## LiIr2B (space group P4/mmm)
DFT (r2SCAN) results
bulk modulus: 197 GPa

## Co2Pd11In3S2 (space group I4/mmm)
DFT (r2SCAN) results
bulk modulus: 151 GPa

## luzonite Ga0.75Al0.25As
DFT (r2SCAN) results
bulk modulus: 73 GPa

## LaO2 (space group C2/m)
DFT (r2SCAN) results
bulk modulus: 79 GPa

## KTcO3 (space group Pm-3m)
DFT (r2SCAN) results
bulk modulus: 200 GPa

## Cs2TlNiBr3Cl3 (space group I4/mmm)
DFT (r2SCAN) results
bulk modulus: 24 GPa

## Mn2CoBe (space group P42/mnm)
DFT (r2SCAN) results
bulk modulus: 110 GPa

## Sc2S3 (space group Fddd)
DFT (r2SCAN) results
bulk modulus: 62 GPa

## Ba3In2F12 (space group P4/mbm)
DFT (r2SCAN) results
bulk modulus: 66 GPa

## C11b FeAl2
DFT (r2SCAN) results
bulk modulus: 126 GPa

## ZrPt (space group Cmcm)
DFT (r2SCAN) results
bulk modulus: 178 GPa

## Ti3MoAl2 (space group P4/mmm)
DFT (r2SCAN) results
bulk modulus: 134 GPa